rev-vdW-DF2 run on Al(N(CH3)2)(iPr-amd) adsorbed on Al/Co-terminated CoAl(110), iPr-amd: N,N'-diisopropylacetamidinate finished: shortest bond from adsorbate Al to surface Co = 2.33 Å, shortest bond from adsorbate Al to surface Al = 2.86 Å, shortest bond from adsorbate N to surface Al = 2.06 Å, Al-C bond length within the adsorbate = 2.37 Å, longest C-C bond length within the adsorbate = 1.53 Å, longest Al-N bond length within the adsorbate = 1.97 Å